Q: What does mBEEF give for Cs2O8IBr (I-4m2) (remark: doubtful: it includes the strain energy of another functional's geometry)?
A: The formation energy referenced to the I41/amd phases of CsO4Br and CsO4I is 1.018 meV/atom.